Computed values

[RPBE] Br atom adsorbed on the clean Rh(111) surface, adsorbate loading of 1.01 per nm² (remark: the same calculation in r2SCAN+rVV10 missed its lab check): adsorption energy (negative if bound) = -2.82 eV, adsorption energy (against half a free Br2 molecule) = -1.70 eV
[ωB97M-V//r²SCAN+rVV10] MeCHO adsorbed on dried amorphous SiO2, with strained, exposed Si and 1.4 free OH per nm², coverage 0.69 per nm², intact (remark: the same calculation in r2SCAN+rVV10 missed its lab check; one small patch, and a learned potential made the glass; the surface is metastable, as it has a lower form; at best metastable, as a reacted form is lower in r2SCAN+rVV10): adsorption energy (negative if bound) = -1.21 eV
[HSE06-D3//r²SCAN+rVV10] PH₃ adsorbed on H-terminated Si(110), with one H on each top Si atom, molecular adsorbate, areal density 0.80 nm⁻² (remark: not checked against measurements): adsorption energy (negative if bound) = -0.20 eV
[rev-vdW-DF2//r²SCAN+rVV10] O₂ adsorbate on OH/NH-terminated β-Si₃N₄(0001) (6.0 OH nm⁻², 6.0 NH nm⁻²), molecular adsorbate, areal density 0.67 nm⁻² (remark: not checked against measurements; the surface is metastable, as it has a lower form): adsorption energy (negative if bound) = -0.11 eV